Calculated properties

Q: What does r2SCAN+rVV10 give for antimony at the iridium position (SbIr) in ZnIrF6 (No. 148) (sublattice concentration 1/4)?
A: The calculated widest gap near the Fermi level is 1.324 eV and the calculated gap between filled and empty levels is 0.000 eV.

Task: estimate the DFT-HSE06 result for a neutral missing selenium atom (VSe) (next to 6 In) in In5Ga2Te5Se2 (No. 1) (42-atom supercell, elemental reference states) (remark: doubtful: it includes the strain energy of another functional's geometry).
Answer: formation energy 1.33 eV

Q: What does DFT-HSE06 give for germanium at the silicon position (GeSi) in BaZn2Si2O7 (No. 63) (sublattice concentration 1/4)?
A: The lattice constant a is 13.03 Å, the lattice constant b is 7.988 Å, the lattice constant c is 6.645 Å, the mean distance from the doped site to its 4 nearest neighbours is 1.752 Å and the change in volume per atom is 1.896 %.

Task: estimate the DFT-HSE06 result for a Fe7GaAl4(10-10) slab (No. 164) (t_film = 7.0 Å) (remark: doubtful: the cells may differ in a second way, such as a distortion that only some of them made, so their differences needn't come from the stated change).
Answer: density of states within about 0.2 eV of the Fermi level 0.274 states/eV per atom, spin polarisation near the Fermi level -13.27 % and largest spin moment on one atom 3.141 μB

Q: What does MACE-MPA-0 (machine-learned potential) give for Zn3Al (No. 123)?
A: The formation energy is 0.03 eV/atom.

Q: What does PET-MAD-S 1.6 (machine-learned potential) give for phosphorus at the carbon position (PC) (site 2 of 2) in Ti5C4N (No. 166) (sublattice concentration 1/16)?
A: The substitution energy is 0.81 eV.

Task: estimate the r2SCAN+D3(BJ) result for a neutral copper interstitial (Cu_i) in AuSnSb (No. 216) (calculated in a cell of 24 atoms).
Answer: density of states within about 0.4 eV of the Fermi level 0.342 states/eV per atom

Q: What does DFT-r2SCAN give for gallium at the germanium position (GaGe) in kesterite CZGS (sublattice concentration 1/4)?
A: The lattice constant a is 5.295 Å, the lattice constant c is 10.57 Å, the mean distance from the doped site to its 4 nearest neighbours is 2.283 Å and the change in volume per atom is 0.003 %.

Q: What does DFT-r2SCAN give for a SrCaMgAsSb(1 1 0) slab (No. 36) (t_film = 8.7 Å)?
A: The surface energy is 0.92 J/m2.

Task: estimate the N12 result for a neutral missing chlorine atom (VCl) in CsRbHOCl (No. 8) (30-atom supercell, elemental reference states) (remark: doubtful: it includes the strain energy of another functional's geometry).
Answer: formation energy 4.37 eV

Q: What does HSEsol give for a neutral missing silicon atom (VSi) (site 3 of 4) in Si7C3 (No. 119) (calculated in a cell of 50 atoms)?
A: The density of states within about 0.4 eV of the Fermi level is 0.033 states/eV per atom.

Task: estimate the DFT-HSE06 result for the (010) surface of MgHgS2 (Cm) (7.6 Å film).
Answer: ionization energy 6.53 eV